First-principles data

crystal  symmetry  case  functional  result
C  Fd-3m  La on C's site  HSE  nearest-neighbour La–C distance, charge state -1 2.03 Å; La off-site displacement, q = -1 0.05 Å
4H-silicon carbide  P63mc, no. 186  La_{Si} defect, on the 2a site with 4 C neighbours at a mean 1.88 Å  HSE  nearest-neighbour La–C distance, charge state +2 2.28 Å; La off-site displacement, q = +2 0.12 Å; nearest-neighbour La–C distance, charge state +1 2.29 Å; La off-site displacement, q = +1 0.19 Å; nearest-neighbour La–C distance, charge state 0 2.29 Å; La off-site displacement, q = 0 0.21 Å